Calculated properties

Sc2NiAl (P4/mmm), (110) surface, 4.5 Å film
functional: DFT-LDA
DOS within ~0.2 eV of E_F: 1.296 states/eV per atom

GaIrYLa (0 1 0) surface (Amm2), 6.2 Å thick film
functional: r2SCAN+SOC
DOS within ~0.2 eV of E_F: 0.844 states/eV per atom

NbNi2Sn (Fm-3m), (110) surface, 13.0 Å film
functional: DFT-LDA
DOS within ~0.2 eV of E_F: 0.608 states/eV per atom

AlRh4 (1 1 0) surface (I4/m), 8.4 Å thick film
functional: EV93
DOS within ~0.2 eV of E_F: 1.318 states/eV per atom